Calculated properties

Within hybrid DFT (HSE06), an O vacancy near the interface of amorphous Al2O3 on the (001) surface of bixbyite In2O3 (5.1 Å into the amorphous Al2O3 from interface 2, at a site bonded to 3 Al) (remark: one site in one model; shallow levels aren't counted; a nearby site is lower; a lower state of another sort isn't counted; the defect moves or rebonds away from this site; a lower structure may be missing) is found to have a charge state stable throughout the bixbyite In2O3 bandgap of 2 e.